Simulation summary

When CaZnAl2 (space group R-3m, #166) is calculated with DFT-HSE06, the density of electronic states g(E) within roughly 0.2 eV on either side of the Fermi level is 0.349 states/eV per atom, the ⟨vF⟩ is 7.617 10⁵ m/s, the shear modulus (VRH average) is 31.57 GPa, the Hill-averaged Young's modulus is 77.30 GPa, the elastic modulus C11 is 112.0 GPa and the elastic modulus C12 is 25.05 GPa.
We ran DFT-PBEsol on InScCu2O2Te2 (space group P4mm, #99) (at 10 GPa) and found that its density of electronic states g(E) within roughly 0.2 eV on either side of the Fermi level is 0.202 states/eV per atom.
When ZrTiAgIn (space group P4mm) is calculated with mBEEF, the density of electronic states g(E) within roughly 0.2 eV on either side of the Fermi level is 0.876 states/eV per atom and the ⟨vF⟩ is 3.008 10⁵ m/s.
We ran r²SCAN+rVV10 on HfAuZnIn (space group F-43m, #216) and found that its density of electronic states g(E) within roughly 0.2 eV on either side of the Fermi level is 0.283 states/eV per atom.
We ran DFT (LDA) on In3Au4Sn (space group Im-3m) and found that its density of electronic states g(E) within roughly 0.2 eV on either side of the Fermi level is 0.382 states/eV per atom.
When Ti4SeS (space group P-6m2) (on the lattice of Hf4SeS) is calculated with SOGGA (remark: doubtful: the average over energy may be far from the value at the Fermi level itself, and can even change the other way), the density of electronic states g(E) within roughly 0.2 eV on either side of the Fermi level is 0.923 states/eV per atom.
We ran DFT-r2SCAN on ordered Mo0.5W0.5GeSi (space group Cmmm, #65) and found that its density of electronic states g(E) within roughly 0.2 eV on either side of the Fermi level is 0.097 states/eV per atom, its orientationally averaged unscreened plasma frequency is 2.388 eV and its ρ × λ (directional average) is 58.12 10⁻¹⁶ Ω m².
We ran revTPSS on VWRhPt (space group Pmmm) and found that its density of electronic states g(E) within roughly 0.2 eV on either side of the Fermi level is 0.540 states/eV per atom and its ⟨vF⟩ is 5.887 10⁵ m/s.
When ZrZn3 (space group Pm-3m) is calculated with DFT-PBEsol, the density of electronic states g(E) within roughly 0.2 eV on either side of the Fermi level is 0.648 states/eV per atom, the ⟨vF⟩ is 4.340 10⁵ m/s, the shear modulus (VRH average) is 51.76 GPa, the Hill-averaged Young's modulus is 134.1 GPa, the elastic modulus C11 is 145.7 GPa and the elastic modulus C12 is 90.81 GPa.
When Pt3Cu (space group P4/mmm, #123) is calculated with WC+SOC, the density of electronic states g(E) within roughly 0.2 eV on either side of the Fermi level is 1.293 states/eV per atom and the ⟨vF⟩ is 3.142 10⁵ m/s.
We ran DFT-r2SCAN on NaCl-type cadmium selenide (-1% biaxial strain in the (001) plane) and found that its density of electronic states g(E) within roughly 0.2 eV on either side of the Fermi level is 0.148 states/eV per atom, its E_strain is 1.939 meV atom⁻¹, its average in-plane stress (tensile positive) is -1.383 GPa and its ⟨vF⟩ is 3.154 10⁵ m/s.
When CaIrSn (space group P4/nmm, #129) (at 6 GPa) is calculated with MS-B86bl, the density of electronic states g(E) within roughly 0.2 eV on either side of the Fermi level is 0.459 states/eV per atom.
We ran DFT-PBEsol on Ta2Mo3Ni (space group R-3m, #166) (on the lattice of Ta2V3Ni) and found that its density of electronic states g(E) within roughly 0.2 eV on either side of the Fermi level is 1.017 states/eV per atom, its orientationally averaged unscreened plasma frequency is 4.398 eV, its basal-plane Drude plasma energy ħω_p is 4.572 eV, its intraband plasma energy for polarisation parallel to the c axis is 4.028 eV, its ρ × λ (directional average) is 8.589 10⁻¹⁶ Ω m² and its bulk resistivity × MFP, basal plane is 8.200 10⁻¹⁶ Ω m².
We ran TPSS on V5Ge (space group Cmmm, #65) (on the lattice of Nb5Ge) and found that its density of electronic states g(E) within roughly 0.2 eV on either side of the Fermi level is 1.289 states/eV per atom.
We ran DFT-r2SCAN on VIrCo (space group P63/mmc, #194) (-1.5% biaxial strain in the (0001) plane) and found that its density of electronic states g(E) within roughly 0.2 eV on either side of the Fermi level is 0.679 states/eV per atom, its E_strain is 11.86 meV atom⁻¹ and its average in-plane stress (tensile positive) is -10.44 GPa.
When Ag2AsS3 (space group Imm2) is calculated with DFT-r2SCAN (remark: doubtful: the average over energy may be far from the value at the Fermi level itself, and can even change the other way), the density of electronic states g(E) within roughly 0.2 eV on either side of the Fermi level is 0.474 states/eV per atom.
We ran SCAN+rVV10 on Rh2Cu3Al3 (space group P-62m, #189) and found that its density of electronic states g(E) within roughly 0.2 eV on either side of the Fermi level is 0.277 states/eV per atom.
We ran DFT-PBEsol on LaScPt2Ge2 (space group P-3m1, #164) and found that its density of electronic states g(E) within roughly 0.2 eV on either side of the Fermi level is 0.376 states/eV per atom, its shear modulus (VRH average) is 55.95 GPa, its Hill-averaged Young's modulus is 145.9 GPa, its elastic modulus C11 is 247.9 GPa, its elastic modulus C12 is 118.8 GPa and its elastic modulus C13 is 66.36 GPa.
When Ca2Pt2Ga (space group Immm) (on the lattice of Ca2Pt2Sn) is calculated with DFT-HSE06, the density of electronic states g(E) within roughly 0.2 eV on either side of the Fermi level is 0.344 states/eV per atom.
When BaCuGa (space group P4/nmm, #129) (on the lattice of BaPdGa) is calculated with vdW-DF-C09, the density of electronic states g(E) within roughly 0.2 eV on either side of the Fermi level is 0.877 states/eV per atom.
We ran DFT-HSE06 on Zr2TiNb6 (space group Fmmm, #69) (at 3 GPa) and found that its density of electronic states g(E) within roughly 0.2 eV on either side of the Fermi level is 1.164 states/eV per atom.
We ran DFT (LDA) on V3Mo5 (space group Im-3m, #229) and found that its density of electronic states g(E) within roughly 0.2 eV on either side of the Fermi level is 0.526 states/eV per atom, its shear modulus (VRH average) is 102.3 GPa, its Hill-averaged Young's modulus is 271.9 GPa, its elastic modulus C11 is 466.5 GPa, its elastic modulus C12 is 165.0 GPa and its elastic modulus C44 is 78.49 GPa.
We ran HSEsol on Ni2S (space group Cmcm) (on the lattice of Ni2Se) and found that its density of electronic states g(E) within roughly 0.2 eV on either side of the Fermi level is 0.497 states/eV per atom.
We ran DFT-HSE06 on TiTa2CN2 (space group P3m1, #156) (on the lattice of TiW2CN2) and found that its density of electronic states g(E) within roughly 0.2 eV on either side of the Fermi level is 0.278 states/eV per atom, its near-EF spin polarization is 48.70 % and its maximum site-projected spin moment is 0.392 Bohr magnetons.
We ran DFT (LDA) on ordered CdS0.25Se0.5Te0.25 (space group P4/mmm, #123) and found that its density of electronic states g(E) within roughly 0.2 eV on either side of the Fermi level is 0.282 states/eV per atom.
We ran DFT-PBEsol on Ba2Cu3S5 (space group Cmmm, #65) and found that its density of electronic states g(E) within roughly 0.2 eV on either side of the Fermi level is 0.331 states/eV per atom, its shear modulus (VRH average) is 16.68 GPa, its Hill-averaged Young's modulus is 45.36 GPa, its Poisson's ratio (Hill) is 0.360, its polycrystalline longitudinal sound velocity is 4.110 km/s and its S-wave velocity of the polycrystalline material is 1.923 km/s.
When Ti3ReNi2 (space group P4/mmm) is calculated with DFT-PBEsol, the density of electronic states g(E) within roughly 0.2 eV on either side of the Fermi level is 1.052 states/eV per atom.
When CoPtCu (space group Imm2) is calculated with PBEsol+SOC, the density of electronic states g(E) within roughly 0.2 eV on either side of the Fermi level is 1.046 states/eV per atom, the maximum site-projected spin moment is 1.759 Bohr magnetons and the magnitude of the largest atomic orbital magnetic moment is 0.065 Bohr magnetons.
When AlNiP (space group I4/mmm) is calculated with WC, the density of electronic states g(E) within roughly 0.2 eV on either side of the Fermi level is 0.385 states/eV per atom.
When CaCo2SiGe (space group I4mm, #107) is calculated with optPBE-vdW, the density of electronic states g(E) within roughly 0.2 eV on either side of the Fermi level is 0.453 states/eV per atom.
When TaNbC (space group P31m, #157) is calculated with DFT-PBEsol, the density of electronic states g(E) within roughly 0.2 eV on either side of the Fermi level is 0.390 states/eV per atom, the shear modulus (VRH average) is 140.9 GPa, the Hill-averaged Young's modulus is 360.3 GPa, the elastic modulus C11 is 454.2 GPa, the elastic modulus C12 is 183.2 GPa and the elastic modulus C13 is 172.2 GPa.
When VPd (space group P4/nmm, #129) is calculated with DFT (LDA), the density of electronic states g(E) within roughly 0.2 eV on either side of the Fermi level is 0.980 states/eV per atom.